DFT results

Calculations on hexagonal BN (uniaxial [1-100] strain of +1%) with LDA yield an energy relative to the unstrained cell of 2.209 meV/atom and a uniaxial stress, positive in tension of 8.536 GPa. With PBEsol, we obtain for SiGe (space group #11) ((001) biaxial strain, ε = -2%) an energy relative to the unstrained cell of 10.06 meV/atom and a mean in-plane stress, positive in tension of -3.856 GPa. With r2SCAN, we obtain for InGa5As6 (space group P3m1) (-3% uniaxial strain along [0001]) an energy relative to the unstrained cell of 10.25 meV/atom and a uniaxial stress, positive in tension of -4.657 GPa. Calculations on an isolated sheet of TiSn$_{2}$S$_{3}$Se$_{3}$ (uniaxially strained by -0.5% along a shortest lattice vector) with WC yield an energy relative to the unstrained cell of 0.249 meV/atom and a uniaxial stress, positive in tension of -0.260 N/m.